| Compound | System | Theory | Remark | −log₁₀ Ka (T = 25 °C) |
|---|---|---|---|---|
| ionization equilibrium [Ni(C6H5O2)(H2O)4]⁺ ⇌ H⁺ + [Ni(C6H4O2)(H2O)4] in aqueous media | ligand, in any protonation state: catecholate | r2SCAN-D4/SMD//B3LYP-D4 with no outer waters and a literature proton hydration energy | the same calculation in ωB97M-V/SMD missed its lab check; the method's mean absolute error on like measurements is 4.0 log units; a structure keeps a stray imaginary mode | 5.0 |